| Crystal | Space group | System | Method | Remark | Result |
|---|---|---|---|---|---|
| Ta2WMo2(010) slab | Fmm2 | 9.1 Å thick film | PBEsol | - | density of states within about 0.2 eV of the Fermi level 0.771 states/eV per atom |
| SrScAs | P4/nmm | neutral Sc-on-As antisite, 48-atom cell, from the pure elements | TM | doubtful: it includes the strain energy of another functional's geometry | defect formation energy 5.03 eV |